Computed values

Crystal	System	Theory	Remark	E_ads of both molecules co-adsorbed before reaction, negative when bound [eV]	pre-desorption reaction energy E_rxn (vs. separated reactants) [eV]
α-cristobalite SiO₂(101) with a single-silanol density of 4.9 nm⁻²	reaction O-Si(SiCl3)Cl2* + H2O + NH3 → O-Si(SiCl3)Cl(OH)* + NH3·HCl (co-reactant's ligand exchange; following O-H* + Si2Cl6 → O-Si(SiCl3)Cl2* + HCl; the grafted Si is bonded to one O of the surface; SiCl3 = trichlorosilyl), computational cell spanning 1.63 nm^2	r²SCAN+rVV10	not checked against measurements	-1.31	-2.31